Calculated properties

GaIn2Cu3Se6 (space group No. 5) was studied in a search for surface states (r2SCAN) (remark: may differ on a face or cut of like energy), where its computed intrusion of empty surface bands into the bulk gap equals 0.00 eV, its computed energy by which filled surface states extend into the bandgap equals 0.00 eV and its computed energy range of the band gap covered by surface states equals 0.00 eV. ordered Ga0.75Al0.25P (space group No. 121) was studied in a search for surface states (r2SCAN) (remark: may differ on a face or cut of like energy), where its computed intrusion of empty surface bands into the bulk gap equals 0.48 eV, its computed energy by which filled surface states extend into the bandgap equals 0.00 eV and its computed energy range of the band gap covered by surface states equals 0.48 eV.